Calculations on an In atom (bonded to 5 O; to 6 O without the defect; 2.45 Å from the defect) at an O vacancy (charge 0; the missing O was bonded to 3 In and 1 Ga; nearest metals In at 1.9 Å, In at 2.0 Å, In at 2.5 Å, Ga at 2.5 Å and Ga at 2.9 Å) in amorphous InGaZnO<sub>4</sub> with r2SCAN meta-GGA (remark: such values missed their lab check, which had only other elements; a learned potential made the glass) yield a ¹¹⁵In quadrupole coupling C_Q (eQV_zz/h) of -141 MHz and a quadrupole asymmetry parameter η of 0.53.